Computed values

Al2Be3Y (Cmmm, #65) by r2SCAN -> magnetic moment 0.00 μB/atom
Ir3Zr3Hf2N (P6_3/mcm, #193) by r2SCAN -> magnetic moment 0.00 μB/atom
MnVTe2 (R-3m) by r2SCAN+rVV10 -> magnetic moment 0.00 μB/atom
K3RbBH4 (P-4m2, #115) by r2SCAN -> magnetic moment 0.00 μB/atom